First-principles data

(101) Be$_7$SiN$_6$ surface (space group P$\bar{4}$m2, no. 115) by DFT (r2SCAN) (remark: may be polar) => γ$_{surf}$ 2.08 J/m^2
(11$\bar{2}$0) CdGe$_4$Si$_4$S surface (space group R3m, no. 160) by DFT (r2SCAN) => γ$_{surf}$ 1.16 J/m^2
(10$\bar{1}$0) Sc$_2$O$_2$Te surface (space group P$\bar{3}$m1, no. 164) by DFT (r2SCAN) => γ$_{surf}$ 0.55 J/m^2
(0001) Nb$_2$CaO$_6$ surface (space group P$\bar{3}$, no. 147) by DFT (r2SCAN) => γ$_{surf}$ 0.79 J/m^2